DFT results

ωB97M-V without VV10//ωB97X-D3(BJ) run on gaseous Hf(NCO)3, name: tris(isocyanato)hafnium (remark: not checked against measurements) finished: isotropic static electronic polarizability = 17.4 Å3
ωB97M-V without VV10//ωB97X-D3(BJ) run on gaseous Ni(OH)2, name: dihydroxonickel (remark: not checked against measurements) finished: isotropic static electronic polarizability = 5.28 Å3